Calculated properties

| crystal | space group | case | theory | formation energy [eV atom⁻¹] |
|---|---|---|---|---|
| Pb2Sn4S4TeSe | Cm | 1 + 1 superlattice | PET-MAD-S 1.6 (machine-learned potential) | -0.47 |